DFT results

Crystal & Symmetry & Case & Theory & Remark & Result & experiment \\
\hline
Ca2 Rh2 Zn1 & C2/c & - & PBEsol & - & incompressibility 76 GPa & - \\
Nb1 Rh2 Ta5 & P-4m2 & neutral V_Ta (site 2 of 2), 32-atom supercell, referenced to the pure elements & r2SCAN & - & formation energy 3.41 eV & - \\
Al3 Eu1 Mg1 & F222 & - & r2SCAN & - & cell volume per atom 22.4 A^3/atom & - \\
rock-salt zirconium mononitride(110) slab & Fm-3m & 9.7 Å thick & HSE06 & - & calculated band gap E_g 0.00 eV & bulk ZrN (NaCl type, Fm-3m): band gap = 0 eV (a metal, no gap) \\
Co2Pt2Ni3 & C2/m & (100) surface, 12.0 Å film & PBEsol & - & mean nearest-neighbor separation 2.490 Å; slab thickness between the outermost nuclei 11.12 Å; minimum atomic pair distance r_min 2.448 Å & - \\
PdPt2F9 & P321 & - & r2SCAN & doubtful: it includes the strain energy of another functional's geometry & formation energy from the elements -1.34 eV/atom & - \\
Ca2 Sr1 Te3 & Immm & - & HSE06 & - & cell volume per atom 34.1 A^3/atom & - \\
C3 Nb2 Zr1 & Immm & neutral V_Zr, 30 atoms per supercell & r2SCAN & - & mean outward NN displacement Δr around the defect 0.036 Å; maximum host-atom displacement Δr_max 0.120 Å & - \\